First-principles data

When Bi2Zn3Sr3AsH3 (space group R3, #146) is calculated with HSE06, the density is 6.174 g/cm³, the mean distance to the nearest neighbour is 2.161 Å, the lattice constant a is 7.675 Å, the lattice constant c is 15.10 Å, the mean distance from Bi to its 3 nearest neighbours is 2.747 Å and the mean distance from As to its 3 nearest neighbours is 2.481 Å.
We ran r²SCAN on Ni2LaB2C (space group I4/mmm, #139) and found that its density is 6.897 g/cm³, its mean distance to the nearest neighbour is 1.897 Å, its lattice constant a is 3.780 Å, its lattice constant c is 9.770 Å and its mean distance from the Ni site to its 4 nearest neighbours is 2.116 Å. In experiments on Ni2LaB2C (I4/mmm), a = 3.801 Å (298 K).
When In2Cu3 (space group C2/m, #12) is calculated with PBEsol (remark: doubtful), the density is 8.882 g/cm³, the mean distance to the nearest neighbour is 2.567 Å, the lattice constant a is 7.548 Å, the lattice constant c is 5.647 Å and the β of the conventional cell is 120.4 °.
When MoTiSi (space group Ima2, #46) is calculated with r²SCAN, the density is 6.434 g/cm³, the mean distance to the nearest neighbour is 2.529 Å, the lattice constant a is 4.949 Å, the lattice constant b is 6.019 Å, the lattice constant c is 5.958 Å and the mean distance from Ti to its 15 nearest neighbours is 2.938 Å.
We ran r²SCAN on Li2RbPSe3S (space group Cm) and found that its density is 3.296 g/cm³, its mean distance to the nearest neighbour is 2.398 Å, its lattice constant a is 8.576 Å, its lattice constant b is 9.758 Å, its lattice constant c is 6.348 Å and its β of the conventional cell is 130.8 °.
We ran r²SCAN on Al6CuTi (space group Cmmm, #65) and found that its density is 3.655 g/cm³, its mean distance to the nearest neighbour is 2.758 Å, its lattice constant a is 5.547 Å, its lattice constant b is 16.22 Å, its lattice constant c is 2.761 Å and its mean distance from the Ti site to its 12 nearest neighbours is 2.761 Å.
When Zr3P4 (space group I-43d, #220) is calculated with r²SCAN, the density is 5.371 g/cm³, the mean distance to the nearest neighbour is 2.701 Å, the lattice constant a is 7.893 Å and the mean distance from the P site to its 9 nearest neighbours is 2.811 Å.
We ran r²SCAN on Cd3SnSeTe3 (space group R3m, #160) and found that its density is 5.561 g/cm³, its mean distance to the nearest neighbour is 2.806 Å, its lattice constant a is 4.797 Å, its lattice constant c is 41.25 Å and its mean distance from the Sn site to its 4 nearest neighbours is 2.820 Å.
When CaRbCsClI3 (space group Imm2, #44) is calculated with r²SCAN, the density is 3.539 g/cm³, the mean distance to the nearest neighbour is 3.178 Å, the lattice constant a is 5.355 Å, the lattice constant b is 6.115 Å, the lattice constant c is 19.34 Å and the mean distance from Cs to its 9 nearest neighbours is 4.007 Å.
When In2Al2SbAs3 (space group P-4m2) is calculated with HSE06, the density is 4.847 g/cm³, the mean distance to the nearest neighbour is 2.568 Å, the lattice constant a is 4.242 Å, the lattice constant c is 11.99 Å and the mean distance from the Sb site to its 4 nearest neighbours is 2.761 Å.
We ran r²SCAN on Ga7P2As2Sb3 (space group R3m) and found that its density is 5.143 g/cm³, its mean distance to the nearest neighbour is 2.464 Å, its lattice constant a is 4.109 Å, its lattice constant c is 70.55 Å and its mean distance from the Ga site to its 4 nearest neighbours is 2.520 Å.
We ran r²SCAN on SrRa4O5 (space group I4/m, #87) and found that its density is 8.018 g/cm³, its mean distance to the nearest neighbour is 2.695 Å, its lattice constant a is 8.885 Å, its lattice constant c is 5.623 Å and its mean distance from the Ra site to its 6 nearest neighbours is 2.848 Å.
When InZnAsTe (space group R3m, #160) is calculated with HSE06, the density is 5.531 g/cm³, the mean distance to the nearest neighbour is 2.551 Å, the lattice constant a is 4.328 Å, the lattice constant c is 21.25 Å and the mean distance from the Te site to its 4 nearest neighbours is 2.720 Å.
When Sr2Mg2HfScPt4 (space group C222) is calculated with r²SCAN, the density is 9.082 g/cm³, the mean distance to the nearest neighbour is 2.813 Å, the lattice constant a is 6.160 Å, the lattice constant b is 11.83 Å, the lattice constant c is 6.161 Å and the mean distance from Sc to its 4 nearest neighbours is 2.738 Å.
We ran PBEsol on rocksalt InN (space group Fm-3m, #225) and found that its density is 8.522 g/cm³, its mean distance to the nearest neighbour is 2.324 Å, its lattice constant a is 4.648 Å and its mean distance from the N site to its 6 nearest neighbours is 2.324 Å. When InN (wurtzite, P63mc) is measured, the density is 6.78 g/cm³.
When AgMgTi4Zr6 (space group I4/mmm, #139) is calculated with r²SCAN, the density is 5.862 g/cm³, the mean distance to the nearest neighbour is 3.009 Å, the lattice constant a is 4.311 Å, the lattice constant c is 26.55 Å and the mean distance from the Mg site to its 12 nearest neighbours is 3.147 Å.